r2SCAN ΔSCF on r2SCAN+rVV10 geometries predicts that a surface Al atom (bonded to 3 O, and to I of the adsorbate; 0.5 Å above the adsorbate-free surface's top heavy atom) beside reacted HI (split into I (on Al) and H (on O)) on bare, unpassivated (0001) surface of the α polymorph of Al₂O₃ (areal coverage of 0.73 per square nanometer) (remark: its lab check passed, but had no case like this; other products may be lower) has an aluminum 2p3/2 core-electron binding energy shift (ΔCEBE) from the same level in the substrate of -0.08 eV, an initial-state Al 2p3/2 chemical shift referenced to the substrate signal of -0.16 eV and a final-state contribution to the Al 2p3/2 core-level shift relative to the substrate peak of 0.08 eV.

HSE06 ΔSCF on r2SCAN+rVV10 geometries gives a surface Al atom (bonded to 3 N; 0.9 Å below the adsorbate-free surface's top heavy atom) beside reacted NF3 (split into N (on N) and 3 × F (on Al)) on clean AlN(10-10) slab (areal coverage of 1.08 per square nanometer) (remark: its lab check passed, but had no case like this; other products may be lower) an aluminum 2p3/2 core-electron binding energy shift (ΔCEBE) from the same level in the substrate of 0.78 eV.

PBEsol ΔSCF on r2SCAN+rVV10 geometries gives an Al atom (bonded to 3 C, and to 2 Ni and Al of the surface) of intact adsorbed AlMe3 on clean NiAl(110) slab (areal coverage of 1.08 per square nanometer) (remark: not checked against measurements) a core-level Al 2p3/2 binding-energy shift (relative to Al bonded to 3 C in gaseous AlMe3, after adding the adsorbate-free surface's work function) of -2.14 eV.

r2SCAN ΔSCF on r2SCAN+rVV10 geometries predicts that a surface Al atom (bonded to 6 Ru and 4 Al, and to Al of the adsorbate; 0.1 Å below the adsorbate-free surface's top heavy atom) beside intact adsorbed AlMe2Cl on bare RuAl(110) (coverage 1.00 per nm²) (remark: its lab check passed, but had no case like this; at best metastable, as a reacted form is lower) has an aluminum 2p3/2 core-electron binding energy shift (ΔCEBE) from the same level in the substrate of 0.11 eV, an initial-state Al 2p3/2 chemical shift referenced to the substrate signal of 0.28 eV and a final-state contribution to the Al 2p3/2 core-level shift relative to the substrate peak of -0.17 eV.